Pt2Se6Ti (space group P-3m1, trigonal) by HSE06+D3(BJ) => volume 20.0 Å³ per atom
In4NSb3 (space group P3m1) by r2SCAN+SOC => volume 30.0 Å³ per atom